With HSE06, we obtain for rhombohedral copper chromium diselenide (CuCrSe2) (space group R3m, no. 160) a magnetic moment of 0.75 μB per atom.
With LDA, we obtain for rhombohedral Na2MoBr6 (space group R-3, no. 148) (uniaxial ε_[11-20] = -4.5%, ε_⊥ = 0) a magnetic moment of 0.22 μB per atom.